- Mn$_{4}$FeGe$_{3}$ (manganese iron germanide) (P$\bar{3}$1m), neutral iron-on-germanium antisite defect, 32 atoms per supercell: hybrid DFT (HSE06) density of states within about 0.4 eV of the Fermi level 0.294 states/eV per atom, spin polarisation near the Fermi level -21.96 %, net spin moment of the cell 69.69 μB, largest spin moment on one atom 3.944 μB
- Mg4Rh3Ni (R-3m): hybrid DFT (HSE06) density of states within about 0.4 eV of the Fermi level 0.361 states/eV per atom